First-principles data

Crystal & System & Theory & Remark & Bader effective charge of hafnium in the ground state [e] & Bader charge on Hf in the core-hole state, including the charge of the hole [e] & Range (max − min) of Hf 4f7/2 shifts over like atoms in the initial-state approximation [eV] \\
\hline
bare monoclinic HfO2(-111) & surface Hf atom (bonded to 6 O, and to Cl of the adsorbate; 1.3 Å below the adsorbate-free surface's top heavy atom; one of 4 alike) beside reacted SiMeCl3 (split into CH3Cl2Si (on Hf and O) and Cl (on Hf)), coverage 0.76 per nm² & r²SCAN on r²SCAN+rVV10 geometries & other products may be lower & 2.62 & 2.74 & 0.46 \\